Computed values

r2SCAN, of the electrons alone, at long wavelengths gives double perovskite Ca2ScNbO6 a refractive index of 2.130 and a birefringence of 0.023.